Simulation summary

* Sc2HfIr9 (No. 123), neutral Ir antisite on the Sc site, 24 atoms per supercell, pure elements as reference: PBEsol E_f 2.01 eV